Simulation summary

orthorhombic HfTaSi (Fmmm) by r2SCAN, intrinsic part, bands filled at 300 K → r2SCAN SHC -642 ħ/e S/cm, unconventional spin Hall conductivity (r²SCAN, spin polarisation along the spin flow) 147 ħ/e S/cm
Na2Pt3Sb (R-3m) by r2SCAN, intrinsic part, bands filled at 300 K → r2SCAN SHC 154 ħ/e S/cm, unconventional spin Hall conductivity (r²SCAN, spin polarisation along the spin flow) 374 ħ/e S/cm
tetragonal Ta4MoReN4 (P4/mmm) by r2SCAN, intrinsic part, bands filled at 300 K → r2SCAN SHC -74 ħ/e S/cm, unconventional spin Hall conductivity (r²SCAN, spin polarisation along the spin flow) 168 ħ/e S/cm
tetragonal PaGeTe (P4/nmm) by r2SCAN, intrinsic part, bands filled at 300 K → r2SCAN SHC -389 ħ/e S/cm, unconventional spin Hall conductivity (r²SCAN, spin polarisation along the spin flow) 61 ħ/e S/cm
orthorhombic TlBiSb (Imm2) by r2SCAN, intrinsic part, bands filled at 300 K → r2SCAN SHC 255 ħ/e S/cm, unconventional spin Hall conductivity (r²SCAN, spin polarisation along the spin flow) 201 ħ/e S/cm